In24GaAl7P32 (space group No. 215) by r2SCANh → volume 24.1 Å3/atom
SrRhCu (space group No. 74) by r2SCAN meta-GGA → volume 18.5 Å3/atom
LaNi6Ge4(10-11) (space group No. 187), no spin by r2SCAN meta-GGA → γ_surf 1.36 J/m^2
Sc5Te3 (space group P63/mcm) by r2SCAN+rVV10 → bulk modulus B 77 GPa
Cu2GaAlTe4 (space group No. 82), silver replacing gallium (Ag_Ga) by the study of a defect in HSE06 (with r2SCAN+rVV10's lattice and size correction) → HSE06 acceptor ionisation energy of the defect, measured from the top of the valence band 0.16 eV, HSE06 depth of the defect's deepest level from the nearer band edge 0.53 eV
SrLaGa4(0001) (space group No. 191) by r2SCAN meta-GGA → vacuum work function 1.91 eV
YRhSn(11-21) (space group No. 189) by RPBE → H adsorption energy (RPBE) -0.39 eV, S adsorption energy (RPBE) -1.83 eV, RPBE adsorption energy of H relative to that of S 1.44 eV
Zn8In7Al8SbO32 (space group No. 12) by r2SCANh → computed Eg^SOC 2.10 eV, D_calc 5.59 g cm⁻³, energy relative to competing phases 122 meV/atom
TaMoN(001) (space group No. 129) by the study of adsorption in HSE06 (starting from r2SCAN's structures) → Ead of O using HSE06 -0.073 eV
Ba7Sr5Mo4N16 (space group No. 4), ruthenium replacing molybdenum (Ru_Mo) by the study of a defect (r2SCAN, against HSE06's band edges) → defect formation energy (DFE) with EF at the center of the band gap, under defect-favoring growth conditions 0.49 eV
Pt15AgB16 (space group No. 8) by DFT-LDA → bulk modulus B 226 GPa
rhombohedral bismuth telluride(0001) by r2SCAN meta-GGA → ionization potential 5.67 eV [expt.: Bi2Te3 (R-3m): ionisation energy 5.3 eV (photoemission threshold)]